Simulation summary

With r²SCAN+rVV10, we obtain for the Cr(001)/P4mm-BaTiO3(001)/Cr(001) junction in short circuit (16 cation planes thick, ending in TiO2 below and BaO above, bcc Cr strained to fit the film, single domain, polarized away from the top interface, planes counted from the interface that the polarization points away from) (remark: not checked against measurements; an interface reacted) an out-of-plane polar offset Δz(cation–anion) at cation plane 1 of 0.61 Å, an out-of-plane polar offset Δz(cation–anion) at cation plane 2 of 0.27 Å, an out-of-plane polar offset Δz(cation–anion) at cation plane 3 of 0.21 Å, an out-of-plane polar offset Δz(cation–anion) at cation plane 4 of 0.20 Å, an out-of-plane polar offset Δz(cation–anion) at cation plane 5 of 0.16 Å and an out-of-plane polar offset Δz(cation–anion) at cation plane 6 of 0.17 Å.
With LAK on r²SCAN geometries, we obtain for an H atom (neighbours Zn at 1.67 Å (which has 4 O), In at 1.82 Å (5 O); nearest O at 2.52 and 2.52 Å) at an O vacancy holding one H (charge -1; as H on metal; the missing O was bonded to 1 In and 2 Ga; nearest metals Ga at 1.5 Å, Ga at 1.7 Å, In at 2.7 Å, Zn at 3.1 Å and In at 3.5 Å) in amorphous In-Ga-Zn oxide (In:Ga:Zn = 1:3:2) (remark: such values missed their lab check, which had only other elements; a learned potential made the glass; metals trap two of the electrons, and in HSE06 such forms are almost never as stable as charge +1) a C_Q (e²qQ/h) of ²H of 0.058 MHz and an asymmetry parameter of the nuclear quadrupole interaction of 0.65.
Calculations on the appearance of F⁺ from gaseous TaF4(NH2) under electron impact (co-products: TaF3(NH2) + 2 e⁻) with ωB97M-V//ωB97X-D3(BJ) (remark: not checked against measurements) yield a reaction threshold energy from thermochemistry at 0 K of 23.65 eV.
Calculations on amorphous indium aluminum oxide with In:Al = 2:1 with r2SCAN meta-GGA (remark: a learned potential made the glass; not checked against measurements) yield a fraction of Al with CN = 4 of 62 %, a fraction of Al with CN = 5 of 37 % and a fraction of Al with CN = 6 of 2 %.
Calculations on the gas-phase dissociative electron attachment e⁻ + FNO2 → FNO⁻ (much stretched) + O with r²SCAN-D4//ωB97X-D3(BJ) (remark: not checked against measurements) yield a reaction threshold energy from thermochemistry at 0 K of 1.94 eV.
Calculations on the gas-phase dissociation tBuNHNH2 → (CH3)2CNHNH2 + CH3 (parent molecule: tert-butylhydrazine) with ωB97M-V//ωB97X-D3(BJ) (remark: not checked against measurements) yield a BDE at 0 K of 3.44 eV.
Calculations on a substitutional fluorine impurity at the oxygen site (F_O) in WO3 [P21/c] (4e Wyckoff site, 2 W neighbours, mean distance 1.91 Å) with r²SCAN with HSE06 band edges (remark: a further charge may be stable; this method missed its lab check) yield a maximum stable charge state, q_max of 1 e and a lowest stable charge state q of 0.00 e.
Calculations on Si–O scission in Si(OH)2F-OH(aq) by HF + H3O⁺ (reactants plus 3 explicit H2O, preformed etchant complex conc. 1 M, associative mechanism) with ωB97M-V/C-PCM//B3LYP-D4 (remark: this method missed its lab check) yield an effective activation Gibbs energy at 25 °C (maximum rise above the lowest preceding minimum, reactants included) of 54.8 kJ mol⁻¹ and a log10 of the reaction rate per bond in 1/s from the Eyring equation at 25 °C with the preassociated etchant complex at 1 M of 3.2.
With r²SCAN+rVV10, we obtain for MeOH adsorbed on bare monoclinic HfO2(001) (coverage 0.95 per nm², intact) (remark: the surface is metastable, as it has a lower form; at best metastable, as a reacted form is lower in r2SCAN+rVV10) a d_min(O_ads-Hf_surf) of 2.31 Å, a r_min(H···O), hydrogen bond O–H···O with adsorbate as H donor of 1.62 Å, a largest change in d(O–H) from the free to the adsorbed molecule of 0.057 Å, a largest change in d(C–O) from the free to the adsorbed molecule of 0.031 Å and a largest change in d(C–H) from the free to the adsorbed molecule of -0.006 Å.
With r²SCAN+rVV10, we obtain for HfI4 on the bare cobalt (0001) surface (1.19 intact molecules per nm²) a sum of the net atomic Bader charges over the adsorbate of -0.22 e, a work function change upon adsorption of -1.01 eV and an unsigned net spin moment of the adsorbate by Hirshfeld population analysis of 0.37 μ_B.
With rev-vdW-DF2, we obtain for a single Rh adatom on clean AlN(10-10) (remark: the same calculation in r2SCAN+rVV10 missed its lab check on metal adatoms) an adatom adsorption energy, E_ads = E(slab+atom) − E(slab) − E(atom) of -3.675 eV.
With scalar-relativistic Hartree-Fock, we obtain for a single gas-phase pair of neutral Mg and Hf atoms (lowest electronic state obtained, classical binary collision, repulsive part of the potential only, energy in the centre-of-mass frame) (remark: not checked against measurements) a σMT(E = 100 eV) of 3.89 Å², a σMT(E = 300 eV) of 2.23 Å², a σMT(E = 1000 eV) of 1.13 Å² and a σMT(E = 3000 eV) of 0.567 Å².
With r²SCAN+rVV10, we obtain for Pt adatom on a free-standing 1T-HfS2 monolayer containing a single top-layer S vacancy (binding site reached from above, in-plane periodic sheet, 47 atoms per cell excluding the adatom) a highest occupied eigenvalue aligned to the electrostatic vacuum potential on the atom's side of -6.67 eV and a bottom empty electronic level, measured from the vacuum level on the side where the atom sits of -4.92 eV.
With HISS, we obtain for O-site F in amorphous In-Zn mixed oxide ([In]:[Zn] = 1:2) (for EF at the conduction band minimum and ½F2 and ½O2 reservoirs, at the oxygen site formerly bound to zinc at 1.95 and 1.98 Å and indium at 2.17 and 2.28 Å) (remark: a learned potential made the glass; not checked against measurements; one site in one model) a charged-state formation energy (q = +1) of -1.35 eV and a charged-state formation energy (q = -1) of 0.89 eV.
Calculations on an In atom (bonded to 6 O at 2.09 to 2.41 Å) in amorphous In-Ga-Zn oxide (In:Ga:Zn = 1:1:4) (defect-free, quenched sample 2) with HSE06 on r²SCAN geometries (remark: such values missed their lab check, which had only other elements; a learned potential made the glass) yield a ¹¹⁵In quadrupolar coupling constant C_Q of -120 MHz.
With a mean-field microkinetic model on rev-vdW-DF2 (worse than guessing on published processes), we obtain for thermal ALD of Ru on Ru(0001) from Ru(EtCp)2, then O2 (doses: 10 Pa for 2 s then 100 Pa for 10 s, with 5 s purges) (remark: this model missed its lab check; the model has no sink for the precursor's carbon, so any that stays limits growth; self-limited growth) a net Ru GPC at 300 °C of 1.4 atoms/nm² and a net Ru GPC at 400 °C of 1.6 atoms/nm².
With HSE06 on r²SCAN geometries, we obtain for As-site-doped InAs (F-43m) with 6.6×10²⁰ Ge atoms per cm³ (3.7% of that sublattice) (ordered doping with neutral centers, lattice parameters constrained to undoped r2SCAN+rVV10 values, excluding spin-orbit coupling) (remark: not checked against measurements) an energy of the VBM above the Fermi level for the undoped host at the same hole concentration, assuming rigid bands of 0.212 eV and a density of states at the Fermi energy for a rigid-band model of the pristine host with equal hole density of 4.8e+21 per eV per cm³.
With rev-vdW-DF2 with HSE06 band edges, we obtain for Sb on Zn's site in wurtzite ZnO [P63mc] (with the pure elements as reservoirs) (remark: not checked against measurements) a formation energy (EF = Eg/2) of 1.24 eV and a q minimizing the formation energy E_f(q) at EF = Eg/2 above the VBM of 1 e.
With ωB97X-D3(BJ), we obtain for the encounter complex for gas-phase conversion of Ga(CH3)3 and AlH(CH3)2 into GaH(CH3)2 and Al(CH3)3 by ligand exchange (singlet spin state) a r(Ga–C) of the scissile bond of 2.19 Å, a Mayer bond order (MBO) of the Ga–C bond cleaved during the reaction of 0.52, a r(Al–H) of the scissile bond of 1.59 Å, a Mayer bond order (MBO) of the Al–H bond cleaved during the reaction of 0.98, a Ga-H bond distance (bond that forms during the reaction) of 3.40 Å and a Ga-H Mayer bond order (bond formed by the reaction) of 0.00.
With scalar-relativistic Hartree-Fock, we obtain for a single gas-phase pair of neutral H and Ti atoms (lowest electronic state found, relative to the separated-atom limit) (remark: not checked against measurements) an interatomic potential at 0.05 Å of 4498.8 eV, an interatomic potential at 0.07 Å of 2871.1 eV, an interatomic potential at 0.1 Å of 1713.8 eV, an interatomic potential at 0.125 Å of 1215.3 eV, an interatomic potential at 0.15 Å of 908.6 eV and an interatomic potential at 0.2 Å of 563.0 eV.
With ωB97M-V//ωB97X-D3(BJ), we obtain for the gas-phase dissociation Ga(NMe2)⁺ → Ga⁺ + NMe2 (remark: not checked against measurements) a dissociation energy at 0 K of 1.61 eV.
With LAK + Landauer transport, we obtain for the Σ51 (117)[1-10] symmetric tilt grain boundary in CsCl-type RhAl (remark: the same calculation in r2SCAN missed its lab check on pure metals' clean boundaries) an area-specific resistance of 2.39 fΩ m², a mean probability of electron backscattering at the interface of 51.6 % and a Landauer–Büttiker conductance per unit area of 0.2161 ×10¹⁵ S/m².
Calculations on thermal AB-cycle ALD of MoSi2 (A = MoO2Cl2, B = SiH3Cl) on Si-terminated tetragonal MoSi2(112) (doses: 10 Pa for 2 s then 100 Pa for 10 s, with 5 s purges) with a mean-field microkinetic model on RPBE//rev-vdW-DF2 (worse than guessing on published processes) (remark: this model missed its lab check; some by-products' volatility is assumed; saturation is unsure, as dense layers rebuild the surface; no growth of MoSi2, with solid SiO2 favoured; that may be false, as this functional puts deposition too far uphill; not yet steady) yield a net Mo GPC at 100 °C of 0.016 atoms/nm², a net Si GPC at 100 °C of -0.0087 atoms/nm², a net Mo GPC at 200 °C of 0.00 atoms/nm², a net Si GPC at 200 °C of 0.00 atoms/nm², a net Mo GPC at 300 °C of 0.00 atoms/nm² and a net Si GPC at 300 °C of 0.087 atoms/nm².
With LDA on r²SCAN+rVV10 geometries, we obtain for a free-standing (001) film of 6 cation layers cut from polar orthorhombic (Pca21) HfO2 (polar axis c, 1×2 cell, with 2 × (OH⁻ added on the positive face and H⁺ added on the negative face), doped with 1 Nb for Hf and 1 N for O per 52 Å² cell, dopants in the outermost cation layer at the polarization's positive face) (remark: not checked against measurements; includes a lasting rearrangement of the host; sensitive to the arrangement of H) a doping-induced shift of the vacuum level at the positive polar face relative to that at the negative polar face of -0.55 eV.